Computed values

compound, space group, case, method, remark, interaction energy of the pair (negative for attraction) [eV]
trigonal ordered Hf₄.₅Zr₆.₅TaN₁₂, P31m, small pair separation, SevenNet-0 (machine-learned potential), -, 0.162
monoclinic Si₁₀C₉Br, Cm, small pair separation, LDA, doubtful: it includes the strain energy of another functional's geometry, -0.753
triclinic Rb₂K₄Tl₂SeCl₇, P1, middle pair, Hartree-Fock, doubtful: it includes the strain energy of another functional's geometry, -0.717
Y4Nb2Ir8GaSi5, C2, close pair, HSE06, doubtful: it includes the strain energy of another functional's geometry, 0.095